compound & space group & system & theory & remark & result \\
\hline
intermetallic PuCd3 & Pm-3m & - & DFT (PBEsol) & not the ground state & density 10.04 g/cm^3; average nearest-neighbor distance 3.239 Å; lattice parameter a 4.581 Å; average distance from the Cd site to its 12 nearest neighbors 3.239 Å \\
barium nickelate & P63mc & (0001) in-plane biaxial strain of +2.25% & DFT (PBEsol) & - & computed minimum direct energy gap 1.280 eV \\
Ti2Ge2Te7 & C2/m & - & HSE06 hybrid DFT & - & computed bandgap energy 0.00 eV \\
3R-copper gallium oxide & - & - & DFT (PBEsol) & - & electron band mass 0.47 m₀ \\
H6VO3F3 & R3m & - & HSE03 & - & net magnetization 0.15 Bohr magnetons per atom \\
La2GeI2 & R-3m & P = 4 GPa & LDA (VWN) & doubtful: the gap is so narrow that the bands may be crossed or inverted & computed minimum direct energy gap 0.108 eV \\
intermetallic SrAg3Al2 & P6/mmm & - & MACE-MPA-0 (machine-learned potential) & - & c44 32.17 GPa; Hill-averaged Poisson ratio 0.298; polycrystalline longitudinal elastic wave velocity vl 3.835 km s⁻¹; vt (polycrystal) 2.058 km s⁻¹; θD from the mean sound velocity 246.3 K \\
Ir3Cd7 & Im-3m & - & r2SCAN meta-GGA & - & volume per atom 21.0 Å^3/atom \\